DFT results

1. amorphous InGaZnO4 of low density (4.75 g/cm³), Zn atom (bonded to 4 O; 2.50 Å from the defect) at interstitial H (charge -1; as a hydroxyl; nearest metals Zn at 2.5 Å, In at 2.6 Å, Zn at 2.6 Å, In at 3.0 Å and Zn at 3.0 Å): LAK on r2SCAN geometries (remark: such values missed their lab check; a learned potential made the glass; it may ionize in a larger cell; metals trap two of the electrons, and in HSE06 such forms are almost never as stable as charge +1) quadrupole coupling C_Q of ⁶⁷Zn -34.2 MHz
2. lithium–cobalt neutral-atom pair in isolation, lowest electronic state found, relative to the separate atoms: scalar-relativistic r2SCAN (remark: not checked against measurements; r2SCAN's free Co atom has a configuration that isn't the lowest in CCSD(T)) interaction energy (1.1 Å apart) 7.488 eV, interaction energy (1.2 Å apart) 4.670 eV, interaction energy (1.3 Å apart) 2.918 eV, interaction energy (1.4 Å apart) 1.710 eV, interaction energy (1.5 Å apart) 0.787 eV, interaction energy (1.6 Å apart) 0.065 eV
3. gas-phase ion-pair formation e⁻ + nOctSH → CH3CH2CH2CH2CH2CH2CH2CHSH⁺ + H⁻ + e⁻, parent molecule: 1-octanethiol: ωB97M-V//ωB97X-D3(BJ) (remark: not checked against measurements) thermochemical threshold energy at 0 K 9.78 eV
4. W(110) (clean surface), reaction Mo(CO)6 → Mo(CO)5* + CO* at a full inhibitor layer of methanethiol (bound by MeSH → CH3S* + ½ H2; 8.1 per nm²), 1.48 nm² cell, gas at 10 Pa: transition-state theory on rev-vdW-DF2//r2SCAN+rVV10 (remark: not checked against measurements; a higher saddle may lie on the way; from a constrained structure, not a true saddle; other bonds change too; the inhibitors move aside, over an unknown barrier; the top may be a constrained point on the way into the layer; with estimated vibrations) log10 of the rate constant of the reaction from the adsorbed state in s⁻¹ (250 °C) -20.6
5. the gas-phase reaction [In(OiPr)3]2 → 2 In(OiPr)3: ωB97M(2)//PBE0-D3(BJ) (remark: not checked against measurements) dissociation enthalpy at 298 K 230.3 kJ/mol
6. Gd-doped wurtzite Al0.75Sc0.25N with Gd on 16.7% of cation sites, stress-free, one quasi-random Al28Sc12Gd8N48 cell, lowest unconstrained path found for polarization reversal in 48 formula units: r2SCAN (remark: not checked against measurements) switching barrier 46.4 meV per formula unit
7. ClCO⁺ + Cl + 2e⁻ channel in electron ionization of gaseous COCl2: ωB97M-V//ωB97X-D3(BJ) (remark: not checked against measurements) thermochemical threshold energy at 0 K 11.59 eV
8. gaseous MoEtCl, name: chloro(ethyl)molybdenum: CCSD(T)//ωB97X-D3(BJ) (remark: not checked against measurements; spin-contaminated) vertical electron affinity 0.68 eV
9. polar orthorhombic (Pca21) HfO2 with Lu on 6.25% of the cation sites and Ta on 6.25% of the cation sites, stress-free, one quasi-random Hf28Lu2Ta2O64 cell, uniform polarization reversal with oxygen crossing the cation planes, through Pbcm: r2SCAN (remark: not checked against measurements) switching barrier 176.0 meV per formula unit, energy of the reversed state relative to the start, with the dopants left in place 0.2 meV per formula unit, spontaneous polarization (half the charge switched along c) 69.2 μC/cm²
10. gas-phase reaction GeOCl2⁻ → GeOCl + Cl⁻: ωB97M-V//ωB97X-D3(BJ) (remark: not checked against measurements) dissociation energy at 0 K 2.29 eV
11. a-Al2O3/a-InGa3Zn2O8 interface with a nearby oxygen vacancy, 4.9 Å into the amorphous InGa3Zn2O8 from interface 1, at a site bonded to 1 Ga + 1 In + 1 Zn: HSE06 (remark: one site in one model; shallow levels aren't counted; a lower structure may be missing) stable charge with the Fermi level at the VBM of amorphous InGa3Zn2O8 2 e, stable charge with the Fermi level at the CBM of amorphous InGa3Zn2O8 0.00 e
12. the gas-phase dissociation GeH3(NHtBu) → GeH2(NHtBu) + H: r2SCAN-D4//ωB97X-D3(BJ) (remark: not checked against measurements) bond dissociation energy at 0 K 3.22 eV
13. rearranged form of bare C54-TiSi2(001), after adsorbing 0.6 H per nm², 1.57 nm² cell: RPBE//r2SCAN+rVV10 work function 4.24 eV, change in work function from the unmodified surface -0.06 eV
14. Rh(111) surface with a layer of adsorbed MeCp ligands, 1.01 nm² cell: RPBE//rev-vdW-DF2 (remark: not checked against measurements; a forced packing, past saturation) mean formation energy per adsorbate (4.0 per nm², against CH4(g) and H2(g)) 7.96 eV
15. C on As's site in free-standing monolayer arsenene (buckled honeycomb): r2SCAN+rVV10 (remark: not checked against measurements) formation energy when neutral (from graphite and solid As) 2.96 eV, formation energy when neutral (with As from the monolayer itself and the rest from the elements) 3.05 eV
16. amorphous Al2O3 film surface with an areal OH density of 7.2/nm², reaction C5H15N2Si* + H* → CH4 + C4H12N2Si* at a full inhibitor layer of tris(dimethylamino)(methyl)silane (bound by SiMe(NMe2)3 + H* → SiC5H15N2* + C2H7N; 1.8 per nm²), 1.11 nm² cell: transition-state theory on ωB97M-V//r2SCAN+rVV10 (remark: r2SCAN+rVV10 missed its lab check on layers' densities and losses; one patch of a glass that a learned potential made; the slab has a lower form; with estimated vibrations) log10 of the rate constant of the forward reaction in s⁻¹ (250 °C) -2.0